First-principles data

r²SCAN+U predicts that SrLaMnSnO6 (P1) has an effective density of states for holes at room temperature of 1.8e+19 cm⁻³, an energy offset ΔE to the next same-spin valence band of 0.40 eV and an energy distance to the opposite-spin VBM of 1.45 eV.
DFT-r2SCAN predicts that CsAg₂HfF₈ (C2/m) has an effective density of states for holes at room temperature of 3.1e+20 cm⁻³, an energy offset ΔE to the next same-spin valence band of 0.77 eV and an energy distance to the opposite-spin VBM of 0.31 eV.
r²SCAN+rVV10 gives CaPuI6 (R-3) an effective density of states for holes at room temperature of 1e+20 cm⁻³, an energy offset ΔE to the next same-spin valence band of 0.02 eV and an energy distance to the opposite-spin VBM of 0.18 eV.
r²SCAN+rVV10 gives ordered Cs₁.₅Li₀.₅PuS₃ (C2/m) an effective density of states for holes at room temperature of 2.2e+20 cm⁻³, an energy offset ΔE to the next same-spin valence band of 0.03 eV and an energy distance to the opposite-spin VBM of 0.72 eV.